Calculated properties

## GeS2 (P42/nmc)
ensemble Monte Carlo (on r²SCAN's valleys corrected by HSE06) results
drift velocity of electrons in an electric field of 100 kV/cm: 1.27 10⁷ cm/s

## Mg2SeS (P-4m2)
ensemble Monte Carlo (on r²SCAN's valleys corrected by HSE06) results
drift velocity of electrons in an electric field of 100 kV/cm: 1.36 10⁷ cm/s